| Compound | Space group | Case | Method | Remark | Result |
|---|---|---|---|---|---|
| indium gallium aluminum nitride (In2GaAlN4) | P3m1 | -2.4% [0001] uniaxial strain | DFT (PBEsol) | - | hole mass (harmonic mean over directions) 0.332 m_e; energy relative to the unstrained cell 6.226 meV/atom; uniaxial stress, positive in tension -6.063 GPa |
| cadmium zinc tungsten oxide (CdZnW2O8) | P2 | shear strain of +3% between the [001] and [010] directions | DFT (PBEsol) | doubtful | hole mass (harmonic mean over directions) 1.077 m_e |
| BVO4 | I-4 | +1.6% [110] uniaxial strain | DFT (PBE) | - | hole mass (harmonic mean over directions) 2.173 m_e |
| HfSi2N4 | Imma | on the lattice of GeSi2N4 | DFT (PBEsol) | - | hole mass (harmonic mean over directions) 0.608 m_e |